DFT results

According to ωB97X-D3(BJ), the gas-phase ligand exchange SiBr4 + In(CH3)3 → SiBr3CH3 + In(CH3)2Br has a bond length r(Si–Br) (reactant 1, reacting bond) of 2.18 Å, a Mayer bond order of the reacting Si-Br bond in the first reactant of 1.26, a first reactant's Hirshfeld charge on silicon of 0.25 e, a length of the reacting In–C bond in the second reactant of 2.15 Å, a Mayer's bond order for the reacting indium-carbon bond in the second-listed reactant of 1.03 and a q_Hirshfeld(In) in reactant 2 of 0.60 e.